DFT results

[r2SCAN ΔSCF on r2SCAN+rVV10 geometries] bare NiAl(110), C atom (bonded to 3 F and C; one of 2 alike) of intact adsorbed hexafluoroacetylacetone (enol), coverage 1.08 per nm² (remark: not checked against measurements): core-level C 1s binding-energy shift (relative to C bonded to 3 F and C in gaseous Hhfac, 1.34, 1.34, 1.34 and 1.52 Å from its heavy neighbours, after adding the adsorbate-free surface's work function) = -2.70 eV, initial-state part of the C 1s shift (relative to C bonded to 3 F and C in gaseous Hhfac, 1.34, 1.34, 1.34 and 1.52 Å from its heavy neighbours, after adding the adsorbate-free surface's work function) = -0.47 eV, final-state (screening) part of the C 1s shift (relative to C bonded to 3 F and C in gaseous Hhfac, 1.34, 1.34, 1.34 and 1.52 Å from its heavy neighbours, after adding the adsorbate-free surface's work function) = -2.23 eV